DFT results

Within DFT-PBEsol, the (100) face of Rh₃Ni in I4/mmm, No. 139 (slab thickness = 3.7 Å) is found to have a surface energy per unit area of 2.73 J m-2. A (010)-oriented slab of CoPt₃Ni₃ (around 7 Å in thickness, indices relative to the ordered structure's axes) was studied in DFT (r2SCAN), where its net magnetization equals 0.81 μ_B/atom. Within r²SCAN+D3(BJ), NbTe₅ in Cmcm, No. 63 is found to have a unit cell dimension a of 3.801 Å, a lattice constant b of 14.38 Å, a unit cell dimension c of 13.88 Å, a crystal density of 6.397 g/cm3, an average nearest-neighbour interatomic distance of 2.829 Å and a mean interlayer spacing ⟨d⟩ of 7.191 Å. Within BLYP, CoPtSn₈ in C222, No. 21 is found to have a DOS within ~0.4 eV of E_F of 0.462 states/eV per atom. Within r²SCAN+SOC, the (100) face of Zn₂InAl₂ in I4/mmm, No. 139 (slab thickness = 9.9 Å) is found to have a calculated band-gap energy of 0.00 eV. Within DFT (r2SCAN), a neutral N vacancy (site 1 of 6) in InAl2B3N6 in Cm (36-atom cell, from the pure elements) is found to have a defect formation energy of 3.70 eV. Substitutional Al on the Zn site (Al_Zn) in ZnGeSn₂O₆ in R3, No. 146 (1/4 substitution) was studied in DFT (r2SCAN) (remark: doubtful: the cells may differ in a second way, such as a distortion that only some of them made, so their differences needn't come from the stated change), where its volumetric strain based on volume per atom equals 1.307 %. P substituting for N in Co8N in Fm-3m (1 in 4) was studied in DFT-PBEsol, where its DOS within ~0.4 eV of E_F equals 1.089 states/eV per atom, its spin polarization near the Fermi level equals -51.43 %, its net μ_spin per cell equals 43.05 μ_B and its maximum local spin moment equals 1.903 μ_B. Within DFT (r2SCAN), the (10-10) face of BaRhPt₂Ga₄ in R-3m, No. 166 (slab thickness = 4.9 Å) is found to have a vacuum work function of 3.99 eV. Within vdW-DF2, a neutral La vacancy defect (Vac_La) (site 2 of 2) in La₃TiPd₁₂ in P4/mmm, No. 123 (32-atom supercell, elemental reference states) (remark: doubtful: it includes the strain energy of another functional's geometry) is found to have a defect formation energy of 2.68 eV. Within DFT (r2SCAN), substitutional Cd on the Ag site (Cd_Ag) in Cs₃Ag₃P₂ in R-3m, No. 166 (1/12 substitution) (remark: doubtful) is found to have a substitution energy E_sub of 0.76 eV. Within MS-B86bl, a neutral Si vacancy defect (Va_Si) (next to 8 Mo, 1 Ta and 1 V) in TaVMo₈Si₆ in C2, No. 5 (periodic cell with 32 atoms) is found to have a DOS within ~0.4 eV of E_F of 0.636 states/eV per atom.